First-principles data

Hf2FeRh [P4/mmm] was studied in PET-OMat-S (machine-learned potential), where its volume equals 16.5 Å³ per atom.